{"compound": "Ru3Te8", "space_group": "R-3, No. 148", "system": "neutral Ru-on-Te antisite defect (3-fold site), 33-atom simulation cell, Ru-rich chemical potentials", "method": "vdW-DF3-opt2", "remark": "doubtful: it includes the strain energy of another functional's geometry", "E_form [eV]": 2.9}
{"compound": "HfGaS", "space_group": "P4/nmm, No. 129", "system": "neutral S self-interstitial, supercell size: 48 atoms, reference: pure elements", "method": "PET-OMat-S (machine-learned potential)", "E_form [eV]": 1.7}
{"compound": "Mg6Pd5Sn", "space_group": "C2/m, No. 12", "system": "neutral N interstitial defect, supercell size: 24 atoms, reference: pure elements", "method": "rev-vdW-DF2", "remark": "doubtful: it includes the strain energy of another functional's geometry", "E_form [eV]": 0.6}
{"compound": "ZrFe5Ga7", "space_group": "Cm, No. 8", "system": "neutral Fe-site vacancy (next to 3 Fe and 7 Ga), supercell size: 26 atoms, reference: pure elements", "method": "HSE06", "remark": "doubtful: it includes the strain energy of another functional's geometry", "E_form [eV]": 1.1}